Computed values

Formula, Case, Method, Remark, Pd_Si defect formation energy with chemical potentials from solid Pd and solid Si [eV], E_segr from a like site at 5.1 Å depth to this site (negative if exothermic) [eV]
Pd substituting for one Si atom 0.3 Å below the Si-terminated (021) surface of TiSi₂ in the C49 structure, b the longest axis and a the shortest, BEEF-vdW on rescaled rev-vdW-DF2 geometries, the same calculation in rev-vdW-DF2 missed its lab check on pure metals; the real surface would probably be partly covered by its own adatoms, -0.44, -0.61